Calculated properties

Within r2SCAN meta-GGA, a Zn atom (bonded to 4 O; 2.47 Å from the defect) at interstitial H (charge +1; as a hydroxyl; nearest metals Zn at 2.4 Å, Zn at 2.5 Å, Zn at 2.6 Å, Zn at 3.2 Å and Zn at 3.2 Å) in amorphous GaZnO_x (Ga/Zn = 1/2) (remark: not checked against measurements; a learned potential made the glass; without the cell's charged background, about 0.2 eV higher per unit of positive charge; with the core hole its sign may differ) is found to have an initial-state Zn 1s binding-energy shift (relative to its element's mean in the defect-free film) of 0.17 eV and an initial-state Zn 1s binding-energy shift (relative to the same atom without the defect) of 0.15 eV.
Within r2SCAN meta-GGA, the fcc Ag(111) / bcc W(110) junction (listed from the bottom up, matched at 14:15 surface cells, strained by up to 1.6%, close-packed rows parallel) (remark: an idealized interface) is found to have a net Bader charge per area of the lower Ag of -1.8 e/nm² and a net Bader charge per area of the upper W of 1.8 e/nm².
gaseous RhCp(thf) (name: (cyclopentadienyl)(tetrahydrofuran)rhodium) was studied in binary-encounter-Bethe (BEB) theory on G0W0 levels//ωB97X-D3(BJ) (remark: not checked against measurements), where its total electron-impact ionization cross section at 8 eV equals 0.957 Å², its total electron-impact ionization cross section at 10 eV equals 2.79 Å², its total electron-impact ionization cross section at 12 eV equals 4.72 Å², its total electron-impact ionization cross section at 15 eV equals 8.65 Å², its total electron-impact ionization cross section at 20 eV equals 15.5 Å² and its total electron-impact ionization cross section at 30 eV equals 25.4 Å².
The (N_{O} + Hf_{Al}) complex in theta-Al2O3 (charge -1, spin 1/2, on the Al site with 6 O at a mean 1.93 Å and the O site with 4 Al at a mean 1.93 Å, about Cs symmetry, nucleus: O with 3 Al at 1.78 to 1.83 Å, 3.2 Å from the atom with the most spin) was studied in r2SCAN on HSE06 geometries (remark: in a test radical the isotropic part was over 25% off the all-electron value), where its isotropic ¹⁷O hyperfine coupling a equals -111 MHz and its axial ¹⁷O hyperfine coupling b (A∥ = a + 2b) equals -10.1 MHz.